Simulation summary

Calculations on Pb3Ti5 (P6_3/mcm) (+2.4% uniaxial strain along [0001], other dimensions held) with rSCAN yield a density of electronic states g(E) within roughly 0.4 eV on either side of the Fermi level of 0.997 states/eV per atom.
Calculations on ordered YSi1.25Ge0.75 (C2) (on the lattice of Y4Sn3Si5) with r²SCAN+SOC yield a density of electronic states g(E) within roughly 0.4 eV on either side of the Fermi level of 0.403 states/eV per atom.
Calculations on GeSn3S5Te3 (P3m1) with r²SCAN+D3(BJ) yield a density of electronic states g(E) within roughly 0.4 eV on either side of the Fermi level of 0.298 states/eV per atom.
With PBEsol, we obtain for NiCoB (Aem2) (+0.75% biaxial strain in the (100) plane) a density of electronic states g(E) within roughly 0.4 eV on either side of the Fermi level of 1.038 states/eV per atom, a largest single-site spin moment (m_max) of 0.642 μ_B, a strain energy of 1.380 meV/atom and a direction-averaged in-plane stress σip (positive for tension) of 3.478 GPa.
Calculations on HfCoGe (Pnma) with AM05 yield a density of electronic states g(E) within roughly 0.4 eV on either side of the Fermi level of 0.693 states/eV per atom.
With PBEsol, we obtain for CuZn7O8 (P4/mmm) (-1% biaxial strain in the (110) plane) a density of electronic states g(E) within roughly 0.4 eV on either side of the Fermi level of 0.131 states/eV per atom, a spin polarization P close to the Fermi level of -11.12 %, a largest single-site spin moment (m_max) of 0.285 μ_B, a strain energy of 1.712 meV/atom and a direction-averaged in-plane stress σip (positive for tension) of -2.871 GPa.
Calculations on Fe7Co3PdNi3 (P4mm) with rev-vdW-DF2 yield a density of electronic states g(E) within roughly 0.4 eV on either side of the Fermi level of 1.035 states/eV per atom, a spin polarization P close to the Fermi level of -43.18 % and a largest single-site spin moment (m_max) of 2.690 μ_B.
With optB88-vdW, we obtain for Co2La2Mg (Cmmm) (spins ferromagnetic) a density of electronic states g(E) within roughly 0.4 eV on either side of the Fermi level of 1.147 states/eV per atom, a spin polarization P close to the Fermi level of -21.57 % and a largest single-site spin moment (m_max) of 0.745 μ_B.
Calculations on Co11Si5 (Pm-3m) with r²SCAN+rVV10 yield a density of electronic states g(E) within roughly 0.4 eV on either side of the Fermi level of 0.539 states/eV per atom, a spin polarization P close to the Fermi level of -34.13 % and a largest single-site spin moment (m_max) of 1.749 μ_B.
Calculations on Zr27O49 (P3m1) (+1.6% biaxial strain in the (11-20) plane, other dimensions held) with PBEsol (remark: doubtful: this method may have relaxed the cell to another structure than the given one) yield a density of electronic states g(E) within roughly 0.4 eV on either side of the Fermi level of 0.212 states/eV per atom.
With HSE06, we obtain for La6In3PSe2 (C2/m) a density of electronic states g(E) within roughly 0.4 eV on either side of the Fermi level of 0.454 states/eV per atom.
Calculations on InSb2Se4 (C2/m) (C2/m order with 47% unlike pairs) with rev-vdW-DF2 yield a density of electronic states g(E) within roughly 0.4 eV on either side of the Fermi level of 0.320 states/eV per atom and a total energy minus that of the C2/m configuration in which 40% of pairs are unlike of 4.487 meV/atom.
Calculations on Ti3Te2Se (C2/m) with LDA yield a density of electronic states g(E) within roughly 0.4 eV on either side of the Fermi level of 0.784 states/eV per atom.
Calculations on GdFeO3-type TiLaO3 (+0.8% uniaxial strain along [001]) with PBEsol yield a density of electronic states g(E) within roughly 0.4 eV on either side of the Fermi level of 0.462 states/eV per atom, a strain energy of 0.365 meV/atom and an applied uniaxial stress (σ > 0 for tension) of 1.304 GPa.
Calculations on Pt4TiZr2Si4 (Immm) (+2.4% uniaxial strain along [010]) with HSE06 yield a density of electronic states g(E) within roughly 0.4 eV on either side of the Fermi level of 0.198 states/eV per atom.
Calculations on Ni2NbTaSi2 (Pmn2_1) (at 12 GPa) with r2SCAN yield a density of electronic states g(E) within roughly 0.4 eV on either side of the Fermi level of 0.536 states/eV per atom.
With r²SCAN+D3(BJ), we obtain for C4N5O3 (P-1) (at 4.5 GPa) a density of electronic states g(E) within roughly 0.4 eV on either side of the Fermi level of 0.192 states/eV per atom.
With PBEsol, we obtain for Rh5Co (P4/mmm) (-2% uniaxial strain along [001]) a density of electronic states g(E) within roughly 0.4 eV on either side of the Fermi level of 1.381 states/eV per atom, a largest single-site spin moment (m_max) of 1.574 μ_B, a strain energy of 4.674 meV/atom and an applied uniaxial stress (σ > 0 for tension) of -5.595 GPa.
Calculations on Ni9Al2Si (P4/mmm) (at 1.5 GPa) with PBEsol yield a density of electronic states g(E) within roughly 0.4 eV on either side of the Fermi level of 0.968 states/eV per atom.
With WC, we obtain for PdSc (Cmmm) a density of electronic states g(E) within roughly 0.4 eV on either side of the Fermi level of 0.732 states/eV per atom.
Calculations on Nb6HfC2N5 (Imm2) (at 16 GPa) with HISS yield a density of electronic states g(E) within roughly 0.4 eV on either side of the Fermi level of 0.300 states/eV per atom.
With vdW-DF-cx, we obtain for PtHf3S4Te4 (P2/m) a density of electronic states g(E) within roughly 0.4 eV on either side of the Fermi level of 0.293 states/eV per atom.
Calculations on C12H8N2Te4 (P-1) (-1% biaxial strain in the (001) plane) with rVV10 yield a density of electronic states g(E) within roughly 0.4 eV on either side of the Fermi level of 0.103 states/eV per atom, a strain energy of 0.390 meV/atom and a direction-averaged in-plane stress σip (positive for tension) of -0.341 GPa.
With AM05, we obtain for RuCoSi4 (R-3m) a density of electronic states g(E) within roughly 0.4 eV on either side of the Fermi level of 0.404 states/eV per atom.
Calculations on Fe5Te8 (C2/m) (on the lattice of V5Te8) with r2SCAN yield a density of electronic states g(E) within roughly 0.4 eV on either side of the Fermi level of 0.674 states/eV per atom, a spin polarization P close to the Fermi level of -10.36 % and a largest single-site spin moment (m_max) of 2.813 μ_B.
With r2SCAN, we obtain for NiK4O4 (C2/m) (no spin) a density of electronic states g(E) within roughly 0.4 eV on either side of the Fermi level of 1.184 states/eV per atom and a total energy relative to the FM-initialised calculation of 683.3 meV per Ni atom.
Calculations on Nb3ZrSe8 (R-3m) (on the lattice of ZrTi3Se8) with HSE06 yield a density of electronic states g(E) within roughly 0.4 eV on either side of the Fermi level of 0.386 states/eV per atom.
Calculations on Sn4Si3 (R3m) with LDA yield a density of electronic states g(E) within roughly 0.4 eV on either side of the Fermi level of 0.111 states/eV per atom.
Calculations on AgNaF3 (Pm-3m) with LDA yield a density of electronic states g(E) within roughly 0.4 eV on either side of the Fermi level of 0.257 states/eV per atom.
Calculations on Ir6ZnAl5 (Cmmm) with LDA yield a density of electronic states g(E) within roughly 0.4 eV on either side of the Fermi level of 0.141 states/eV per atom.
With PBEsol, we obtain for InNiY (Pnma) a density of electronic states g(E) within roughly 0.4 eV on either side of the Fermi level of 0.634 states/eV per atom and a relative energy vs. the P-62m polymorph of 21.76 meV/atom.
Calculations on ordered In0.875Al0.125Sb (Pmm2) (-4.5% uniaxial strain along [001], other dimensions held) with PBEsol (remark: doubtful: a control may not isolate what it is meant to, or may not be quite as described) yield a density of electronic states g(E) within roughly 0.4 eV on either side of the Fermi level of 0.417 states/eV per atom, a strain energy of 15.50 meV/atom and an applied uniaxial stress (σ > 0 for tension) of -6.401 GPa.